Computed values

crystal & symmetry & system & functional & formation energy [eV atom⁻¹] \\
\hline
tetragonal Sc$_2$Te (scandium telluride) & P4/nmm, No. 129 & - & r²SCAN+rVV10 & -0.91 \\
orthorhombic Y$_3$RuO$_7$ (yttrium ruthenium oxide) & C222$_1$, No. 20 & - & r²SCAN & -3.05 \\
orthorhombic intermetallic Ca$_5$LaPd$_6$ & Amm2, No. 38 & non-spin-polarized & r²SCAN & -0.72 \\
Sr2MgSb2 & Cmc21 & - & r²SCAN+rVV10 & -1.12 \\
spinel Lu$_2$MgSe$_4$ & - & - & r²SCAN+rVV10 & -1.92 \\
Sr2CaTeO6 & P21/c & - & r²SCAN+rVV10 & -2.69 \\
Ti3VC4 & Cmmm & - & r²SCAN & -0.87 \\
Ca2LaSi4 & Immm & - & r²SCAN & -0.65 \\
trigonal intermetallic FeCo$_4$Ga & P3m1, No. 156 & - & r²SCAN & -0.13 \\
tetragonal intermetallic NbPd$_2$Pt & I4/mmm, No. 139 & - & r²SCAN & -0.54 \\
tetragonal Cd$_5$Te$_4$S & I$\bar{4}$, No. 82 & - & r²SCAN+rVV10 & -0.56 \\
SbB3O6 & C2 & - & r²SCAN & -2.28 \\
hexagonal intermetallic In$_2$Bi & P6$_3$/mmc, No. 194 & - & PBEsol & 0.00 \\
PbY5Te4 & I4/m & - & r²SCAN & -1.43 \\
tetragonal SrPdF$_4$ (strontium palladium fluoride) & I4/mcm, No. 140 & - & HSE06 & -2.77 \\
NiZrO3 & R-3 & - & r²SCAN+U & -2.67 \\
HfSnTe₄ & Cmc2₁ & - & rev-vdW-DF2 & -0.47 \\
orthorhombic intermetallic Y$_2$CoIn$_6$ & Cmmm, No. 65 & - & r²SCAN & -0.25 \\
HgNO2 & P21/c & - & r²SCAN+rVV10 & -0.23 \\
double perovskite La$_2$CoIrO$_6$ & - & - & HSE06 & -2.35 \\
tetragonal Hf$_4$NbN$_5$ (hafnium niobium nitride) & I4/m, No. 87 & - & r²SCAN & -1.75 \\
monoclinic Fe$_7$Si$_4$O$_{16}$ & P2$_1$/c, No. 14 & - & r²SCAN+U & -2.25 \\
Zr2SiAs3 & P-4m2 & - & PBEsol & -0.89 \\
orthorhombic Sc$_5$Sb$_4$Se & Immm, No. 71 & - & r²SCAN & -1.25 \\
ErNiP & P63/mmc & - & r²SCAN & -1.34 \\
Ag2S3 & Fdd2 & - & r²SCAN+rVV10 & 0.01 \\
orthorhombic Ca$_3$MgTe$_4$ (calcium magnesium telluride) & Cmmm, No. 65 & - & r²SCAN & -1.67 \\
cubic intermetallic Fe$_9$Co$_7$ & Pm$\bar{3}$m, No. 221 & - & r²SCAN & -0.21 \\
Sr2CuSi3 & Fmmm & - & r²SCAN & -0.55 \\
cubic intermetallic TaWRe$_2$ & Fm$\bar{3}$m, No. 225 & - & r²SCAN & -0.22 \\
orthorhombic AgGePS & Pca2$_1$, No. 29 & - & r²SCAN & -0.18 \\
Cd(NO3)(OH)·H2O & Pbca & - & HSE06+D3 & -0.87 \\